a free-standing (112) film of 8 cation layers cut from tetragonal (P42/nmc) HfO2, indexed on a 3.6 × 3.6 × 5.2 Å cell, 1×2 cell, bare | r2SCAN+rVV10 (remark: not checked against measurements; it may have no barrier to the lower form; only metastable) | avg. cation Bader charge, cation layer no. 1 from surface, avg. of both faces: 2.58 e | avg. cation Bader charge, cation layer no. 2 from surface, avg. of both faces: 2.63 e | avg. cation Bader charge, cation layer no. 3 from surface, avg. of both faces: 2.68 e | avg. cation Bader charge, cation layer no. 4 from surface, avg. of both faces: 2.67 e
a free-standing (001) film of 4 cation layers cut from monoclinic (P21/c) ZrO2, bare | r2SCAN+rVV10 (remark: not checked against measurements) | avg. cation Bader charge, cation layer no. 1 from surface, avg. of both faces: 2.60 e | avg. cation Bader charge, cation layer no. 2 from surface, avg. of both faces: 2.67 e
polar o-phase (Pca21) Hf₀.₅Zr₀.₅O₂ (111) film with 5 layers of metal ions and vacuum on both sides, polar axis: c, cation order: alternating Hf/Zr planes, biaxial strain: +3%, adsorbates: none | r2SCAN+rVV10 (remark: not checked against measurements) | cation Bader charge averaged over cation layer 1 (layer 1 at the positive polar face): 2.63 e | cation Bader charge averaged over cation layer 2 (layer 1 at the positive polar face): 2.67 e | cation Bader charge averaged over cation layer 3 (layer 1 at the positive polar face): 2.67 e | cation Bader charge averaged over cation layer 4 (layer 1 at the positive polar face): 2.68 e | cation Bader charge averaged over cation layer 5 (layer 1 at the positive polar face): 2.64 e